Crystal  Space group  System  Theory  Density of states within about 0.2 eV of the Fermi level [states/eV per atom]  Energy relative to the unstrained cell [meV/atom]  Uniaxial stress, positive in tension [GPa]
CuRu4Ta3  Pmmm  ε = +4.5% along [001], all other strain components zero  r2SCAN meta-GGA  0.290  33.08  14.97